Computed values

## MgZrRhZn in No. 216
r2SCAN results
volume: 16.8 Å³ per atom